First-principles data

When interstitial O complexed with a vacant Al site in Al3Ni (space group #62) (aluminum vacancy on the 8d site) is calculated with RPBE (remark: not checked against measurements; a lower pair with a displaced host atom isn't counted; only metastable, as the same atoms are lower as a pair), the ΔE_f relative to the most stable O site (Al-rich limit set by E_f = 0 for a native defect) is 2.34 eV, the ΔE_f relative to the most stable O site (Ni-rich limit set by E_f = 0 for a native defect) is 1.00 eV and the E_f − E_f,min for O sites at mid-range chemical potentials is 1.28 eV.
When interstitial O complexed with a vacant Mo site in Al8Mo3 (space group #12) (Mo vacancy at the 4i site, β = 101°) is calculated with RPBE (remark: not checked against measurements), the ΔE_f relative to the most stable O site (Al-rich limit set by E_f = 0 for a native defect) is 0.30 eV, the ΔE_f relative to the most stable O site (Mo-rich limit set by E_f = 0 for a native defect) is 1.17 eV and the E_f − E_f,min for O sites at mid-range chemical potentials is 0.30 eV.
We ran DFT (PBEsol) on interstitial O complexed with a vacant Y site in Al3Y (space group #194) (remark: not checked against measurements) and found that its ΔE_f relative to the most stable O site (Al-rich limit set by E_f = 0 for a native defect) is 0.31 eV, its ΔE_f relative to the most stable O site (Y-rich limit set by E_f = 0 for a native defect) is 3.36 eV and its E_f − E_f,min for O sites at mid-range chemical potentials is 1.84 eV.